compound	space group	theory	resistivity ρa at T = 300 K [μΩ·cm]	electrical resistivity along the c axis at 300 K [μΩ·cm]
MgPdPt4Sb	P4/mmm	r2SCAN	10	9.8